First-principles data

formula	system	functional	remark	reactant adsorption energy (negative if bound) [eV]	ΔE (separated reactants → separated products) [eV]	ΔE_rxn (separated reactants → separated products, best site found) [eV]	energy change on forming the adsorbed products from the separated reactants [eV]	desorption energy of the gas-phase product [eV]
α-cristobalite SiO2(101) at 4.9 NH2/nm²	etch step (*O)3Si(NH2) + HF(g) → (*O)3SiF + NH3(g) (HF replacing NH2), 1.63 nm² cell	HSE06-D3(BJ)//r2SCAN+rVV10	not checked against measurements; the surface is metastable, as it has a lower form	-0.66	-0.62	-0.76	-0.99	0.37